Relaxed structures from a DFT study of TiI4 adsorbed on Al-terminated Al3Ti(110) precovered with 3.6 CH3CH(CH2)CH3 per nm²

They can include metastable forms and reference structures, such as a clean host or a free molecule. Learned potentials proposed many of the starting structures, and made any amorphous part.

A slab (Al66C20H45I4Ti19, net moment 0.1 μB), relaxed in rev-vdW-DF2 with the first 48 atoms held:
154
Lattice="10.842 0 0 -2.7105 12.9145 0 0 0 30" pbc="T T F"
Al 1.355 2.152 6
Al 4.066 2.152 6
Al 6.776 2.152 6
Al 9.487 2.152 6
Al -1.355 6.457 6
Al 1.355 6.457 6
Al 4.066 6.457 6
Al 6.776 6.457 6
Al -1.355 10.762 6
Al 1.355 10.762 6
Al 4.066 10.762 6
Al 6.776 10.762 6
Al 0 0 7.355
Ti 2.711 0 7.355
Al 5.421 0 7.355
Ti 8.132 0 7.355
Ti 0 4.305 7.355
Al 2.71 4.305 7.355
Ti 5.421 4.305 7.355
Al 8.132 4.305 7.355
Al 0 8.61 7.355
Ti 2.711 8.61 7.355
Al 5.421 8.61 7.355
Ti 8.131 8.61 7.355
Al 1.355 2.152 8.71
Al 4.066 2.152 8.71
Al 6.776 2.152 8.71
Al 9.487 2.152 8.71
Al -1.355 6.457 8.71
Al 1.355 6.457 8.71
Al 4.066 6.457 8.71
Al 6.776 6.457 8.71
Al -1.355 10.762 8.71
Al 1.355 10.762 8.71
Al 4.066 10.762 8.71
Al 6.776 10.762 8.71
Ti 0 0 10.066
Al 2.711 0 10.066
Ti 5.421 0 10.066
Al 8.132 0 10.066
Al 0 4.305 10.066
Ti 2.71 4.305 10.066
Al 5.421 4.305 10.066
Ti 8.132 4.305 10.066
Ti 0 8.61 10.066
Al 2.711 8.61 10.066
Ti 5.421 8.61 10.066
Al 8.131 8.61 10.066
Al 4.049 2.156 11.336
Al 9.472 2.154 11.322
Al 4.061 6.458 11.319
Al 9.484 6.458 11.334
Al -1.331 10.761 11.356
Al 1.377 10.767 11.405
Al 4.08 10.762 11.359
Al 1.334 2.139 11.498
Al 6.759 2.151 11.486
Al 1.353 6.451 11.49
Al 6.767 6.458 11.496
Al 6.797 10.773 11.483
Ti -0.055 4.296 12.74
Ti 5.365 4.304 12.733
Ti 8.173 8.619 12.749
Ti 5.427 12.912 12.74
Ti 2.738 8.623 12.752
Ti 0.025 12.905 12.755
Al 5.445 0.041 12.978
Al 2.641 4.299 12.983
Al 8.063 4.307 12.984
Al 0.039 8.57 12.982
Al 5.464 8.63 12.99
Al -2.696 12.889 12.981
Al 9.476 2.135 13.913
Al 4.051 2.153 13.943
Al 4.05 6.454 13.908
Al 9.464 6.453 13.933
Al -1.305 10.758 13.989
Al 4.062 10.789 13.983
Al 1.376 10.749 14.07
Al 6.817 10.698 14.346
Al 1.357 2.165 14.363
Al 6.765 2.207 14.356
Al 1.331 6.443 14.354
Al 6.765 6.507 14.356
H -0.765 8.024 16.201
H 4.821 8.34 16.151
H -1.366 10.424 16.26
C 6.612 11.04 16.332
C 6.744 1.994 16.369
C 1.11 2.106 16.373
H 3.741 3.028 16.401
H 8.904 3.772 16.383
H 4.539 5.844 16.448
C 1.456 6.324 16.369
C 6.661 6.264 16.359
H 6.633 12.144 16.427
H 6.151 1.068 16.511
H 0.247 1.424 16.514
H 7.048 5.239 16.491
H 2.033 5.395 16.538
H 8.774 1.263 16.557
H 5.575 10.748 16.59
H 0.748 3.108 16.671
H -0.546 5.582 16.736
H 2.096 7.155 16.718
H 6.136 2.813 16.792
H 7.392 6.937 16.844
H 2.721 0.753 16.896
H -1.787 11.997 17.001
C 8.068 1.891 17.142
C 5.297 6.398 17.051
C 4.863 7.859 17.144
C -1.831 10.906 17.147
C 0.162 6.302 17.197
C -0.497 7.679 17.217
H 7.571 9.323 17.231
C 2.257 1.675 17.3
C 8.709 3.262 17.343
C 3.336 2.751 17.394
C 7.578 10.423 17.352
I 2.207 11.062 17.537
H 3.872 7.962 17.611
H 0.194 8.426 17.642
H 2.925 3.674 17.837
H -1.416 7.682 17.826
H 5.58 8.424 17.759
H 9.665 3.18 17.881
H 8.044 3.911 17.936
H 4.18 2.42 18.018
H -1.178 10.645 17.993
H 7.466 0.192 18.381
H 5.58 4.693 18.396
C 5.307 5.758 18.445
C 7.866 1.21 18.498
H 0.877 4.824 18.646
C 0.433 5.831 18.632
H 0.96 0.582 18.694
C 1.734 1.365 18.71
C 7.117 10.747 18.78
H 4.319 5.837 18.929
H 6.069 10.451 18.935
H 7.188 11.83 18.973
H 8.813 1.145 19.06
H 7.151 1.785 19.109
H 6.042 6.268 19.091
H 1.137 6.517 19.134
H 1.287 2.268 19.16
H -0.494 5.803 19.227
H 2.546 1.026 19.373
H 7.735 10.229 19.53
Ti 2.102 10.726 20.119
I 3.858 9.015 20.845
I -0.194 9.838 20.813
I 5.226 0.053 21.272

A slab (Al66C20H45I4Ti19, net moment 0.1 μB), relaxed in rev-vdW-DF2 with the first 48 atoms held:
154
Lattice="10.842 0 0 -2.7105 12.9145 0 0 0 30" pbc="T T F"
Al 1.355 2.152 6
Al 4.066 2.152 6
Al 6.776 2.152 6
Al 9.487 2.152 6
Al -1.355 6.457 6
Al 1.355 6.457 6
Al 4.066 6.457 6
Al 6.776 6.457 6
Al -1.355 10.762 6
Al 1.355 10.762 6
Al 4.066 10.762 6
Al 6.776 10.762 6
Al 0 0 7.355
Ti 2.711 0 7.355
Al 5.421 0 7.355
Ti 8.132 0 7.355
Ti 0 4.305 7.355
Al 2.71 4.305 7.355
Ti 5.421 4.305 7.355
Al 8.132 4.305 7.355
Al 0 8.61 7.355
Ti 2.711 8.61 7.355
Al 5.421 8.61 7.355
Ti 8.131 8.61 7.355
Al 1.355 2.152 8.71
Al 4.066 2.152 8.71
Al 6.776 2.152 8.71
Al 9.487 2.152 8.71
Al -1.355 6.457 8.71
Al 1.355 6.457 8.71
Al 4.066 6.457 8.71
Al 6.776 6.457 8.71
Al -1.355 10.762 8.71
Al 1.355 10.762 8.71
Al 4.066 10.762 8.71
Al 6.776 10.762 8.71
Ti 0 0 10.066
Al 2.711 0 10.066
Ti 5.421 0 10.066
Al 8.132 0 10.066
Al 0 4.305 10.066
Ti 2.71 4.305 10.066
Al 5.421 4.305 10.066
Ti 8.132 4.305 10.066
Ti 0 8.61 10.066
Al 2.711 8.61 10.066
Ti 5.421 8.61 10.066
Al 8.131 8.61 10.066
Al 4.048 2.155 11.336
Al 9.472 2.153 11.322
Al 4.061 6.457 11.318
Al 9.483 6.458 11.334
Al -1.331 10.76 11.356
Al 1.377 10.767 11.405
Al 4.08 10.761 11.359
Al 1.333 2.138 11.497
Al 6.759 2.15 11.486
Al 1.353 6.45 11.49
Al 6.767 6.457 11.496
Al 6.797 10.772 11.483
Ti -0.056 4.295 12.74
Ti 5.364 4.303 12.733
Ti 8.173 8.618 12.748
Ti 5.427 12.91 12.74
Ti 2.737 8.622 12.752
Ti 0.025 12.904 12.755
Al 5.444 0.039 12.977
Al 2.641 4.297 12.982
Al 8.062 4.306 12.984
Al 0.04 8.569 12.985
Al 5.464 8.628 12.99
Al -2.697 12.887 12.98
Al 9.475 2.134 13.912
Al 4.05 2.152 13.944
Al 4.05 6.453 13.907
Al 9.464 6.452 13.934
Al -1.305 10.758 13.99
Al 4.062 10.788 13.983
Al 1.375 10.749 14.07
Al 6.816 10.694 14.345
Al 1.356 2.16 14.361
Al 6.764 2.203 14.356
Al 1.33 6.436 14.355
Al 6.765 6.502 14.356
H -0.78 7.965 16.221
H 4.822 8.321 16.161
H -1.37 10.361 16.256
C 6.614 11.021 16.334
C 6.739 1.974 16.368
C 1.099 2.085 16.369
H 3.745 2.962 16.416
H 8.898 3.751 16.395
H 4.538 5.822 16.438
C 6.66 6.244 16.358
C 1.469 6.303 16.369
H 6.649 12.124 16.439
H 6.146 1.047 16.501
H 0.226 1.414 16.498
H 7.048 5.218 16.482
H 2.061 5.381 16.528
H 8.769 1.242 16.552
H 5.575 10.739 16.59
H 0.749 3.089 16.676
H -0.517 5.524 16.745
H 2.098 7.141 16.72
H 6.13 2.789 16.798
H 7.39 6.914 16.849
H 2.685 0.702 16.885
C 5.295 6.371 17.047
H -1.771 11.94 16.997
C 8.062 1.866 17.141
C -1.828 10.85 17.142
C 0.181 6.253 17.205
C -0.502 7.62 17.234
C 4.86 7.832 17.15
H 7.552 9.286 17.219
C 2.234 1.628 17.296
C 7.575 10.385 17.347
C 3.33 2.684 17.405
C 8.703 3.235 17.352
I 2.198 11.022 17.534
H 3.868 7.931 17.616
H 0.179 8.376 17.659
H -1.417 7.604 17.848
H 5.575 8.393 17.773
H 9.658 3.151 17.892
H 2.932 3.611 17.852
H 8.036 3.881 17.948
H 4.166 2.335 18.029
H -1.179 10.58 17.989
H 7.459 0.157 18.367
H 5.572 4.655 18.38
C 5.301 5.721 18.436
C 7.86 1.174 18.492
H 0.93 4.783 18.644
C 0.47 5.783 18.636
H 0.909 0.546 18.672
C 1.699 1.312 18.701
C 7.12 10.705 18.778
H 4.312 5.797 18.919
H 6.068 10.422 18.932
H 7.205 11.786 18.978
H 8.807 1.104 19.053
H 7.146 1.746 19.108
H 6.035 6.224 19.089
H 1.165 6.478 19.136
H 1.268 2.218 19.159
H -0.453 5.737 19.237
H 2.501 0.948 19.363
H 7.731 10.173 19.524
Ti 2.095 10.693 20.117
I 3.857 8.992 20.848
I -0.197 9.796 20.816
I 5.208 0.026 21.262

A slab (Al66C20H45I4Ti19, net moment 0.8 μB), relaxed in rev-vdW-DF2 with the first 48 atoms held:
154
Lattice="10.842 0 0 -2.7105 12.9145 0 0 0 30" pbc="T T F"
Al 1.355 2.152 6
Al 4.066 2.152 6
Al 6.776 2.152 6
Al 9.487 2.152 6
Al -1.355 6.457 6
Al 1.355 6.457 6
Al 4.066 6.457 6
Al 6.776 6.457 6
Al -1.355 10.762 6
Al 1.355 10.762 6
Al 4.066 10.762 6
Al 6.776 10.762 6
Al 0 0 7.355
Ti 2.711 0 7.355
Al 5.421 0 7.355
Ti 8.132 0 7.355
Ti 0 4.305 7.355
Al 2.71 4.305 7.355
Ti 5.421 4.305 7.355
Al 8.132 4.305 7.355
Al 0 8.61 7.355
Ti 2.711 8.61 7.355
Al 5.421 8.61 7.355
Ti 8.131 8.61 7.355
Al 1.355 2.152 8.71
Al 4.066 2.152 8.71
Al 6.776 2.152 8.71
Al 9.487 2.152 8.71
Al -1.355 6.457 8.71
Al 1.355 6.457 8.71
Al 4.066 6.457 8.71
Al 6.776 6.457 8.71
Al -1.355 10.762 8.71
Al 1.355 10.762 8.71
Al 4.066 10.762 8.71
Al 6.776 10.762 8.71
Ti 0 0 10.066
Al 2.711 0 10.066
Ti 5.421 0 10.066
Al 8.132 0 10.066
Al 0 4.305 10.066
Ti 2.71 4.305 10.066
Al 5.421 4.305 10.066
Ti 8.132 4.305 10.066
Ti 0 8.61 10.066
Al 2.711 8.61 10.066
Ti 5.421 8.61 10.066
Al 8.131 8.61 10.066
Al 1.358 2.14 11.337
Al 1.353 6.458 11.314
Al 4.064 6.453 11.317
Al 6.781 10.75 11.302
Al 9.5 2.149 11.365
Al 4.062 2.173 11.359
Al -1.351 6.461 11.418
Al 1.361 10.774 11.438
Al 6.782 2.159 11.494
Al 6.768 6.464 11.473
Al 4.089 10.739 11.456
Al -1.371 10.771 11.487
Ti 2.729 0.036 12.716
Ti 5.403 4.309 12.718
Ti 2.712 8.616 12.726
Ti 8.167 0.015 12.762
Ti 0.055 4.301 12.781
Ti 8.126 8.597 12.78
Al 0.013 0.019 12.871
Al 2.742 4.299 12.886
Al 5.432 8.59 12.928
Al 8.111 4.331 12.969
Al 2.746 12.855 13.046
Al -0.036 8.763 13.057
Al 4.086 6.442 13.945
Al 1.322 6.566 13.901
Al 6.835 10.773 13.87
Al 1.418 2.029 13.974
Al 4.105 2.112 14.037
Al 9.505 2.188 14.051
Al -1.347 6.44 14.171
Al 4.142 10.776 14.246
Al 1.373 10.751 14.271
Al 6.794 2.104 14.418
Al 6.752 6.471 14.367
Al -1.353 11.087 14.507
Ti 0.829 4.275 15.483
H 5.609 9.673 16.021
H 0.25 8.39 16.12
C 4.57 10.048 16.104
H 8.034 12.306 16.086
H 7.654 3.536 16.244
H 3.942 9.144 16.169
C 6.786 2.854 16.321
H 5.906 3.516 16.303
C 6.299 6.159 16.344
C 1.257 10.984 16.291
H 5.379 5.551 16.373
I 2.581 6.551 16.378
H 7.791 8.42 16.4
C -2.168 11.455 16.38
H 0.31 11.51 16.418
H 5.162 12.749 16.444
I 3.172 3.08 16.514
H 7.997 10.591 16.49
H 2.019 11.76 16.469
I 10.316 2.074 16.638
H 7.097 5.463 16.644
H 2.452 0.378 16.91
I -1.074 5.64 16.87
H 5.503 0.549 17.084
H 5.33 7.916 17.086
C 0.227 8.834 17.127
H 2.292 9.304 17.125
H 6.429 11.708 17.114
H -0.77 9.274 17.255
C 1.352 9.845 17.31
C 5.414 12.074 17.28
C 6.187 7.286 17.369
C 7.427 8.175 17.413
C 4.448 10.911 17.358
H 3.436 11.322 17.405
H 7.812 1.598 17.704
C 6.867 2.153 17.682
C -1.538 11.724 17.769
C 2.036 0.07 17.877
H 0.318 8.018 17.858
H 7.23 9.117 17.939
C 5.739 1.163 17.966
H 8.251 7.683 17.95
H -0.89 10.869 17.969
H 5.418 12.653 18.214
H 1.458 0.92 18.266
H 4.817 1.681 18.265
H 0.17 12.829 18.565
H 7.797 3.857 18.699
H 4.024 9.232 18.711
C 4.659 10.128 18.662
H 6.007 0.488 18.794
C 6.94 3.177 18.822
H 4.98 6.109 18.77
C 5.892 6.727 18.769
H 5.702 9.808 18.774
C 1.406 10.292 18.788
H 6.024 3.787 18.857
H 2.088 11.138 18.946
C 8.308 11.735 18.941
H 7.632 12.601 18.898
H 7.695 10.825 18.988
H 6.726 6.097 19.117
H 0.422 10.585 19.177
H 1.757 9.456 19.414
H 5.754 7.538 19.501
H 4.417 10.762 19.531
H 7.046 2.67 19.796
H -1.972 11.805 19.887

A slab (Al66C20H45I4Ti19, net moment 0.2 μB), relaxed in rev-vdW-DF2 with the first 48 atoms held:
154
Lattice="10.842 0 0 -2.7105 12.9145 0 0 0 30" pbc="T T F"
Al 1.355 2.152 6
Al 4.066 2.152 6
Al 6.776 2.152 6
Al 9.487 2.152 6
Al -1.355 6.457 6
Al 1.355 6.457 6
Al 4.066 6.457 6
Al 6.776 6.457 6
Al -1.355 10.762 6
Al 1.355 10.762 6
Al 4.066 10.762 6
Al 6.776 10.762 6
Al 0 0 7.355
Ti 2.711 0 7.355
Al 5.421 0 7.355
Ti 8.132 0 7.355
Ti 0 4.305 7.355
Al 2.71 4.305 7.355
Ti 5.421 4.305 7.355
Al 8.132 4.305 7.355
Al 0 8.61 7.355
Ti 2.711 8.61 7.355
Al 5.421 8.61 7.355
Ti 8.131 8.61 7.355
Al 1.355 2.152 8.71
Al 4.066 2.152 8.71
Al 6.776 2.152 8.71
Al 9.487 2.152 8.71
Al -1.355 6.457 8.71
Al 1.355 6.457 8.71
Al 4.066 6.457 8.71
Al 6.776 6.457 8.71
Al -1.355 10.762 8.71
Al 1.355 10.762 8.71
Al 4.066 10.762 8.71
Al 6.776 10.762 8.71
Ti 0 0 10.066
Al 2.711 0 10.066
Ti 5.421 0 10.066
Al 8.132 0 10.066
Al 0 4.305 10.066
Ti 2.71 4.305 10.066
Al 5.421 4.305 10.066
Ti 8.132 4.305 10.066
Ti 0 8.61 10.066
Al 2.711 8.61 10.066
Ti 5.421 8.61 10.066
Al 8.131 8.61 10.066
Al 4.048 2.153 11.333
Al 9.47 2.151 11.325
Al 4.059 6.46 11.317
Al 9.483 6.456 11.334
Al -1.331 10.761 11.35
Al 1.377 10.766 11.398
Al 4.08 10.766 11.362
Al 1.332 2.135 11.502
Al 6.756 2.157 11.491
Al 1.353 6.449 11.492
Al 6.766 6.458 11.484
Al 6.799 10.772 11.484
Ti -0.059 4.294 12.739
Ti 5.359 4.311 12.73
Ti 8.176 8.611 12.738
Ti 2.737 8.623 12.751
Ti 0.024 12.901 12.754
Ti 5.427 12.912 12.758
Al 5.447 0.044 12.998
Al 2.636 4.299 12.987
Al 8.058 4.313 12.973
Al 0.042 8.564 12.989
Al 5.46 8.622 12.965
Al -2.699 12.89 12.989
Al 4.038 2.15 13.934
Al 9.464 2.142 13.918
Al 4.038 6.456 13.905
Al 9.464 6.452 13.936
Al -1.3 10.757 13.976
Al 4.075 10.785 13.988
Al 1.38 10.749 14.058
Al 6.76 6.524 14.333
Al 6.83 10.645 14.346
Al 1.346 2.167 14.373
Al 6.78 2.214 14.382
Al 1.326 6.431 14.364
H 4.718 8.304 16.109
H -1.246 10.278 16.197
C 6.637 6.3 16.333
H -0.735 7.962 16.274
H 8.704 0.802 16.442
C 1.029 2.037 16.372
C 6.424 2.403 16.38
H 4.53 5.806 16.434
C 1.451 6.234 16.375
C 6.74 10.87 16.351
H 0.219 1.286 16.462
H 3.558 3.154 16.492
H 5.919 3.38 16.47
H 9.018 3.439 16.485
H 2.021 5.295 16.501
H 7.055 5.288 16.459
H 6.834 11.959 16.487
H 5.634 1.644 16.551
H 5.699 10.628 16.635
H 0.579 2.996 16.692
H -0.556 5.493 16.72
H 2.098 7.044 16.756
H 7.35 6.991 16.818
H 2.712 0.786 16.917
C 5.272 6.391 17.028
C 4.793 7.839 17.107
H 7.706 9.092 17.128
C -1.702 10.687 17.124
H -1.667 11.787 17.063
C 0.16 6.189 17.205
C 2.175 1.667 17.326
C -0.482 7.571 17.276
C 7.713 10.182 17.314
I 2.219 11.012 17.337
H 7.405 0.059 17.397
C 8.145 0.875 17.392
C 7.487 2.241 17.478
C 3.172 2.814 17.471
C 8.55 3.337 17.483
H 3.809 7.92 17.593
H 0.217 8.288 17.738
H 5.505 8.434 17.699
H 8.137 4.318 17.757
H 2.691 3.683 17.947
H -1.405 7.561 17.878
H -1.035 10.368 17.938
H 4.034 2.525 18.091
H 8.854 0.706 18.218
H 9.351 3.1 18.201
H 5.615 4.714 18.398
C 5.306 5.77 18.431
H 6.955 2.297 18.451
H 0.83 4.651 18.616
C 0.424 5.673 18.625
H 0.93 0.447 18.662
C 1.634 1.292 18.713
C 7.276 10.418 18.768
H 4.317 5.821 18.914
H 6.228 10.12 18.925
H 7.356 11.487 19.028
H 1.153 6.323 19.139
H 6.023 6.314 19.069
H 1.098 2.147 19.157
H -0.501 5.664 19.224
H 2.45 1.012 19.399
H 7.903 9.85 19.473
Ti 2.287 10.987 19.949
I 5.989 0.292 20.745
I 3.704 9.013 20.75
I -0.075 10.706 20.887

A slab (Al66C20H45I4Ti19, net moment 0.1 μB), relaxed in rev-vdW-DF2 with the first 48 atoms held:
154
Lattice="10.842 0 0 -2.7105 12.9145 0 0 0 30" pbc="T T F"
Al 1.355 2.152 6
Al 4.066 2.152 6
Al 6.776 2.152 6
Al 9.487 2.152 6
Al -1.355 6.457 6
Al 1.355 6.457 6
Al 4.066 6.457 6
Al 6.776 6.457 6
Al -1.355 10.762 6
Al 1.355 10.762 6
Al 4.066 10.762 6
Al 6.776 10.762 6
Al 0 0 7.355
Ti 2.711 0 7.355
Al 5.421 0 7.355
Ti 8.132 0 7.355
Ti 0 4.305 7.355
Al 2.71 4.305 7.355
Ti 5.421 4.305 7.355
Al 8.132 4.305 7.355
Al 0 8.61 7.355
Ti 2.711 8.61 7.355
Al 5.421 8.61 7.355
Ti 8.131 8.61 7.355
Al 1.355 2.152 8.71
Al 4.066 2.152 8.71
Al 6.776 2.152 8.71
Al 9.487 2.152 8.71
Al -1.355 6.457 8.71
Al 1.355 6.457 8.71
Al 4.066 6.457 8.71
Al 6.776 6.457 8.71
Al -1.355 10.762 8.71
Al 1.355 10.762 8.71
Al 4.066 10.762 8.71
Al 6.776 10.762 8.71
Ti 0 0 10.066
Al 2.711 0 10.066
Ti 5.421 0 10.066
Al 8.132 0 10.066
Al 0 4.305 10.066
Ti 2.71 4.305 10.066
Al 5.421 4.305 10.066
Ti 8.132 4.305 10.066
Ti 0 8.61 10.066
Al 2.711 8.61 10.066
Ti 5.421 8.61 10.066
Al 8.131 8.61 10.066
Al 4.054 2.151 11.337
Al 9.479 2.155 11.322
Al -1.356 6.459 11.333
Al 4.066 6.46 11.32
Al -1.328 10.755 11.349
Al 1.38 10.771 11.393
Al 4.085 10.764 11.363
Al 1.338 2.139 11.505
Al 6.764 2.149 11.486
Al 1.357 6.467 11.499
Al 6.77 6.453 11.502
Al 6.8 10.767 11.481
Ti 5.367 4.295 12.736
Ti 2.747 8.64 12.736
Ti 8.176 8.61 12.747
Ti 0.032 12.892 12.746
Ti 5.435 12.907 12.739
Ti -0.044 4.309 12.77
Al 0.038 8.585 12.914
Al 5.45 0.038 12.966
Al 8.07 4.306 12.986
Al 5.471 8.627 13.011
Al -2.694 12.885 12.959
Al 2.64 4.294 13.063
Al 9.484 2.138 13.912
Al 4.055 2.151 13.945
Al 4.045 6.448 13.904
Al 9.463 6.462 13.942
Al -1.298 10.759 13.977
Al 4.076 10.796 13.994
Al 1.382 10.749 14.054
Al 6.821 10.724 14.349
Al 1.365 2.098 14.357
Al 6.77 2.197 14.357
Al 1.321 6.48 14.356
Al 6.757 6.486 14.37
H 0.651 8.268 16.032
H -1.402 9.755 16.105
C 1.271 7.368 16.203
H 0.208 1.058 16.339
C 1.075 1.747 16.331
H 2.297 7.743 16.344
H 4.769 8.1 16.332
H 6.18 0.915 16.431
C 6.765 1.853 16.355
H 3.775 2.464 16.443
H 8.978 3.582 16.412
H 7.13 5.083 16.402
C 6.701 6.1 16.356
C 6.789 10.95 16.363
H 8.783 1.083 16.478
H 4.61 5.564 16.504
H -0.99 5.725 16.617
H 7.082 12.002 16.554
H 2.576 0.236 16.701
H 5.722 10.889 16.651
H 6.156 2.633 16.846
H 0.713 2.683 16.788
H 1.369 4.652 16.793
H 7.42 6.757 16.877
H 7.353 8.971 17.005
C 8.098 1.695 17.103
C 5.361 6.128 17.103
C -1.73 10.182 17.076
H -1.428 11.241 17.113
C 2.188 1.147 17.202
H -1.258 7.345 17.318
C 4.859 7.559 17.292
C 7.606 10.015 17.265
C 3.355 2.108 17.406
C 8.758 3.048 17.354
C -0.708 6.399 17.447
C 0.799 6.632 17.458
I 2.273 10.891 17.544
C 1.553 5.32 17.652
H 2.638 5.483 17.715
H 3.879 7.585 17.792
H -1.153 9.646 17.846
H 9.703 2.939 17.907
H 8.091 3.694 17.95
H 5.561 8.123 17.925
H 4.175 1.633 17.965
H 3.033 3.005 17.959
H 1.025 7.285 18.328
H 4.771 12.867 18.275
C 7.912 0.953 18.431
H 5.752 4.373 18.357
H -1.057 5.925 18.378
H 0.765 0.064 18.471
C 5.476 5.433 18.467
C 1.625 0.742 18.572
H 1.232 4.794 18.566
C 7.228 10.236 18.737
H 6.14 10.164 18.879
H 8.873 0.832 18.959
H 4.53 5.481 19.03
H 7.231 1.514 19.092
H 1.281 1.636 19.12
H 6.254 5.924 19.076
H 7.54 11.237 19.075
H 2.387 0.242 19.192
H 7.71 9.493 19.393
Ti 2.123 10.577 20.121
I -0.139 9.564 20.758
I 3.952 8.986 20.933
I 2.383 12.862 21.238

A slab (Al66C20H45I4Ti19), relaxed in rev-vdW-DF2 with the first 48 atoms held:
154
Lattice="10.842 0 0 -2.7105 12.9145 0 0 0 30" pbc="T T F"
Al 1.355 2.152 6
Al 4.066 2.152 6
Al 6.776 2.152 6
Al 9.487 2.152 6
Al -1.355 6.457 6
Al 1.355 6.457 6
Al 4.066 6.457 6
Al 6.776 6.457 6
Al -1.355 10.762 6
Al 1.355 10.762 6
Al 4.066 10.762 6
Al 6.776 10.762 6
Al 0 0 7.355
Ti 2.711 0 7.355
Al 5.421 0 7.355
Ti 8.132 0 7.355
Ti 0 4.305 7.355
Al 2.71 4.305 7.355
Ti 5.421 4.305 7.355
Al 8.132 4.305 7.355
Al 0 8.61 7.355
Ti 2.711 8.61 7.355
Al 5.421 8.61 7.355
Ti 8.131 8.61 7.355
Al 1.355 2.152 8.71
Al 4.066 2.152 8.71
Al 6.776 2.152 8.71
Al 9.487 2.152 8.71
Al -1.355 6.457 8.71
Al 1.355 6.457 8.71
Al 4.066 6.457 8.71
Al 6.776 6.457 8.71
Al -1.355 10.762 8.71
Al 1.355 10.762 8.71
Al 4.066 10.762 8.71
Al 6.776 10.762 8.71
Ti 0 0 10.066
Al 2.711 0 10.066
Ti 5.421 0 10.066
Al 8.132 0 10.066
Al 0 4.305 10.066
Ti 2.71 4.305 10.066
Al 5.421 4.305 10.066
Ti 8.132 4.305 10.066
Ti 0 8.61 10.066
Al 2.711 8.61 10.066
Ti 5.421 8.61 10.066
Al 8.131 8.61 10.066
Al 4.049 2.155 11.336
Al 9.472 2.154 11.322
Al 4.061 6.458 11.319
Al 9.483 6.458 11.334
Al -1.331 10.761 11.356
Al 1.377 10.767 11.405
Al 4.08 10.761 11.359
Al 1.333 2.139 11.498
Al 6.759 2.151 11.486
Al 1.353 6.45 11.49
Al 6.767 6.458 11.497
Al 6.797 10.772 11.483
Ti -0.056 4.296 12.74
Ti 5.364 4.303 12.733
Ti 8.173 8.618 12.749
Ti 5.427 12.911 12.74
Ti 2.737 8.622 12.752
Ti 0.025 12.905 12.755
Al 5.444 0.04 12.977
Al 2.641 4.298 12.983
Al 8.062 4.307 12.984
Al 0.039 8.569 12.983
Al 5.464 8.629 12.99
Al -2.696 12.888 12.98
Al 9.474 2.134 13.912
Al 4.05 2.153 13.944
Al 4.05 6.454 13.908
Al 9.464 6.453 13.933
Al -1.306 10.758 13.989
Al 4.062 10.789 13.984
Al 1.375 10.749 14.069
Al 6.816 10.697 14.346
Al 1.357 2.163 14.362
Al 6.764 2.205 14.356
Al 1.331 6.44 14.355
Al 6.765 6.505 14.357
H -0.768 7.996 16.212
H 4.822 8.331 16.158
H -1.368 10.388 16.257
C 6.614 11.03 16.334
C 6.74 1.982 16.369
C 1.101 2.096 16.37
H 3.74 2.991 16.413
H 8.897 3.763 16.392
H 4.537 5.834 16.443
C 1.46 6.308 16.369
C 6.659 6.254 16.359
H 6.645 12.134 16.434
H 6.149 1.054 16.505
H 0.232 1.42 16.503
H 7.045 5.228 16.487
H 2.042 5.38 16.531
H 8.772 1.254 16.553
H 5.576 10.746 16.591
H 0.745 3.098 16.673
H -0.536 5.552 16.735
H 2.097 7.14 16.723
H 6.13 2.797 16.797
H 7.39 6.924 16.848
H 2.696 0.724 16.892
C 5.295 6.384 17.05
H -1.775 11.963 17.002
C 8.064 1.878 17.142
C 4.86 7.845 17.149
C -1.828 10.872 17.145
C 0.168 6.273 17.199
C -0.499 7.647 17.225
H 7.56 9.302 17.223
C 2.239 1.649 17.3
C 8.703 3.249 17.35
C 7.577 10.401 17.349
C 3.328 2.714 17.404
I 2.202 11.04 17.54
H 3.868 7.946 17.614
H 0.188 8.395 17.655
H 2.924 3.639 17.849
H -1.418 7.641 17.834
H 5.576 8.407 17.769
H 9.658 3.167 17.888
H 8.035 3.894 17.945
H 4.167 2.371 18.029
H -1.178 10.604 17.991
H 7.465 0.171 18.372
H 5.573 4.673 18.387
C 5.302 5.738 18.441
C 7.865 1.189 18.494
H 0.893 4.793 18.64
C 0.444 5.798 18.631
H 0.923 0.564 18.681
C 1.706 1.336 18.706
C 7.12 10.721 18.779
H 4.314 5.816 18.924
H 6.069 10.434 18.933
H 7.2 11.803 18.978
H 8.812 1.122 19.055
H 7.15 1.76 19.11
H 6.037 6.243 19.09
H 1.144 6.485 19.136
H 1.269 2.242 19.159
H -0.483 5.762 19.227
H 2.512 0.982 19.37
H 7.733 10.194 19.526
Ti 2.098 10.712 20.121
I 3.857 9.006 20.849
I -0.196 9.822 20.816
I 5.219 0.042 21.268
